Formula  Symmetry  Case  Method  Remark  Result
isolated Mg atom adsorbed on the basal plane of single-layer 1T-SnS2  -  -  rev-vdW-DF2  the same calculation in r2SCAN+rVV10 missed its lab check on barriers  ΔE_hop, easy direction 0.720 eV
indium zinc oxide (amorphous, 1 In per 5 Zn)  -  O atom (bonded to 4 Zn; 3.88 Å from the defect) at interstitial H (charge +1; as a hydroxyl; nearest metals Zn at 2.3 Å, Zn at 2.3 Å, Zn at 2.6 Å, Zn at 2.6 Å and Zn at 2.7 Å)  LAK on r2SCAN geometries  such values missed their lab check; a learned potential made the glass  ¹⁷O NMR quadrupolar coupling parameter C_Q -2.05 MHz
a Ti vacancy in a stack of amorphous Ta2O5 between TiN(001) electrodes with 5.2 more O per nm²  -  in the electrode's outer plane at interface 1, at a site bonded to 5 N + 1 O, 8.6×10¹³ per cm²  DFT-HSE06  one site in one model; a hybrid's energy for a metal is a doubtful reference; not checked against measurements  E_f at the electrode's Fermi level vs. hcp Ti 4.19 eV
SiH3N(CH3)2* dissociating to N(CH3)2* + SiH3* on Mo/Si-terminated tetragonal MoSi2 (110)  -  -  harmonic transition-state theory on optB88-vdW//rev-vdW-DF2  the same calculation in rev-vdW-DF2 missed its lab check on barriers  log10 kf(200 °C) in s⁻¹ 5.0; log10 kf(300 °C) in s⁻¹ 6.3; log10 kf(400 °C) in s⁻¹ 7.2; lg(k_rev/s⁻¹) at 300 °C, site-normalised, unit coverages 6.5; log10 of the reaction probability per gas-surface collision at 300 °C 0.0
gaseous Te(OH)(OEt)  -  name: ethoxo(hydroxo)tellurium  G0W0@ωB97X-D3(BJ)//ωB97X-D3(BJ)  -  ionization energy of occupied level 1, counted from the highest, degenerate levels grouped 8.2 eV
hafnium carbide (HfC)  Fm-3m  Hf-site Fe (FeHf)  RPBE on r2SCAN geometries  not checked against measurements  solution energy of Fe relative to bulk Fe and bulk Hf 4.74 eV
amorphous In-Ga-Zn-O (In:Ga:Zn = 1:2:1)  -  O atom (neighbours Ga at 1.83 Å (which has 4 O), In at 2.10 Å (5 O), In at 2.16 Å (5 O)), no defects, quench #7, broadening = 1 eV, energy calibrated to expt. ZnO peak  LAK with a full core hole on r2SCAN geometries  such values missed their lab check; a learned potential made the glass  leading-edge position of the O K-edge XAS at σ_abs = 0.25 Mb 531.92 eV; O K-edge XAS centroid (528–548 eV) 538.51 eV; O K-edge XAS peak position (1st of 3 peaks) 533.5 eV; position of the 2nd of 3 oxygen K-edge absorption peaks 536.2 eV; position of the 3rd of 3 oxygen K-edge X-ray absorption peaks 545.7 eV
orthorhombic antimony triselenide  Pnma  Sb-site Au (AuSb), Wyckoff position 4c, coordinated by 6 Se at an average distance of 2.95 Å  DFT-HSE06  -  r_min(Au–Se), charge state q = +4 2.46 angstrom; Δr(Au) from the lattice site, q = +4 0.66 angstrom; r_min(Au–Se), charge state q = 0 2.49 angstrom; Δr(Au) from the lattice site, q = 0 0.96 angstrom; r_min(Au–Se), charge state q = -1 2.54 angstrom; Δr(Au) from the lattice site, q = -1 0.96 angstrom
clean hexagonal La2O3(0001)  -  C atom (bonded to 3 H and C) of intact adsorbed EtSH, coverage 0.83 × 10¹⁴ cm⁻²  r2SCAN on r2SCAN+rVV10 geometries  at best metastable, as a reacted form is lower; a little less sure, as it converged slowly  QTAIM charge of C in the presence of the core hole, including the hole's charge -1.12 e; number of electrons gained by the adsorbate on core-hole formation from Bader analysis, which overestimates the charge transfer 0.10
aqueous-phase oxidation of In(OH)2(H2O)-AsH2 (a model cluster for InAs) with H2O2 at the In-As bond  -  additional explicit waters: none, etchant: 1 mol/L, oxidation mechanism: stepwise  r2SCAN-D4/SMD//B3LYP-D4  this method missed its lab check; in ωB97M-V/SMD it lies below a neighboring minimum, so is no barrier from that side; includes the metal's uptake of water; the metal may hold too few waters  Gibbs free energy of TS2 (2 H transfers) relative to the separated reactants at 25 °C -247.7 kJ mol⁻¹
indium gallium oxide (amorphous, 2 In per 1 Ga)  -  O atom (bonded to 2 In and 2 Ga at 1.90 to 2.22 Å), melt-quench model no. 8, without defects  LAK on r2SCAN geometries  such values missed their lab check; a learned potential made the glass  ¹⁷O NMR quadrupolar coupling parameter C_Q 2.39 MHz
initially clean Al(100) with 6.3 Cl atoms added per nm²  -  recoil ejection of AlCl from the surface, kick along the outward normal to the group fragment of 1 Al and 1 Cl as a whole with ligands that it shared with its neighbours, which has 7 Al-Al and 1 Cl-Al bonds to the surface and whose Al lies 5.03 Å below the highest atom, 1.27 nm² cell at 0 K, one trajectory after a recoil of 4.885 eV  r2SCAN molecular dynamics  -  force pulling the fragment of 1 Al and 1 Cl back (at 141.13 fs) 0.39 eV/Å; force pulling the fragment of 1 Al and 1 Cl back (at 176.19 fs) 0.28 eV/Å; force pulling the fragment of 1 Al and 1 Cl back (at 213.66 fs) 0.23 eV/Å; force pulling the fragment of 1 Al and 1 Cl back (at 261.85 fs) 0.12 eV/Å; force pulling the fragment of 1 Al and 1 Cl back (at 312.49 fs) 0.00 eV/Å
Ge(100)-(2×1), with one H on each dimer atom  -  etch step (*Ge)2GeI2 → the surface without it + GeI2(g) (GeI2 leaving; once the site has reacted with 1 HI), 1.28 nm² cell  RPBE//r2SCAN+rVV10  not checked against measurements  reaction energy to the adsorbed products, before desorption 0.69 eV
cobalt interfacial diffusion at the coincidence-lattice interface of Cu(111) against O-terminated SiO2 α-quartz (0001)  -  domain-matched at 4:1 surface unit cells, 0° twist, SiO2 carrying strains of 2.8% and 2.8%  DFT-PBEsol  the same calculation in r2SCAN missed its lab check; an idealized interface; may depend on the cell's width  activation energy for migration of the Co interstitial or interstitialcy along [-101] 0.35 eV
amorphous In-Ga-Zn-O (In:Ga:Zn = 4:1:1)  -  In atom (bonded to 5 O; 3.11 Å from the defect) at an O vacancy holding two H (charge +2; as one H on metal and a hydroxyl; the missing O was bonded to 3 In; nearest metals In at 2.1 Å, In at 2.1 Å, In at 2.2 Å, In at 3.0 Å and In at 3.5 Å)  DFT-r2SCAN  such values missed their lab check, which had only other elements; a learned potential made the glass; the structure isn't a minimum in HSE06  indium-115 quadrupolar coupling C_Q -272 MHz; quadrupole asymmetry parameter η 0.34
ZnO  P63mc  wurtzite structure, under a constant hydrostatic pressure of 8 GPa, in tension along [0001], other stresses relaxed, stress and strain counted from the hydrostatic state  HSE06 on r2SCAN geometries  on a coarse k-mesh that may miss the band edges  bandgap at the r2SCAN peak stress 1.13 eV